Compound, Space group, System, Method, "Calculated least direct gap by G0W0, before the exciton [eV]"
cubic Na2CdF4, No. 227, gap: G0W0, G0W0@r²SCAN, 8.47
trigonal Li3TlF6, No. 159, gap: G0W0, G0W0@r²SCAN, 6.95
triclinic (BF3)(SOClF)(CF4)2, No. 1, gap: G0W0, G0W0@r²SCAN, 9.15
tetragonal ordered Zr0.25Ti0.75O2, No. 122, gap: G0W0, G0W0@r²SCAN, 4.16